Computed values

Crystal	Symmetry	Functional	Electrons per atom (filled shells, Ni 3d)	Band centre from the Fermi level (filled shells, Ni 3d) [eV]	Electrons per atom (filled shells, Rh 4d)	Band centre from the Fermi level (filled shells, Rh 4d) [eV]	Electrons per atom (filled shells, Au 5d)	Band centre from the Fermi level (filled shells, Au 5d) [eV]
Ni₂RhAu	P4/mmm	DFT (r2SCAN)	8.8	-1.87	8.3	-2.98	9.7	-4.88